DFT results

## Bi2Pb2S5, 2D sheet, 2L, θ = 180°, S aligned over a deeper S atom
r²SCAN results
electron affinity: 5.19 eV

## LuOBr, 2D sheet
HSE06+D3 results
electron affinity: 2.83 eV

## CdBr2, sheet, two layers, parallel, Br over a deeper Br
PBEsol+D3 results
electron affinity: 4.35 eV

## VSe2H, 2D sheet
r2SCAN+D3(BJ) results
electron affinity: 4.35 eV

## Te2Se, 2D sheet, bilayer, 180° twist, Te on top of Te
r2SCAN+rVV10 results
remark: doubtful
electron affinity: 5.35 eV

## HfSSe, sheet, two layers, turned 180°, Se over S
GGA-PBEsol results
electron affinity: 5.22 eV

## HgSnSe2, 2D sheet, bilayer, 0° twist, Se atop Se
EV93 results
remark: doubtful
electron affinity: 3.63 eV

## WSTe, 2D sheet, parallel bilayer, S-on-Te stacking
rev-vdW-DF2 results
remark: doubtful
electron affinity: 3.27 eV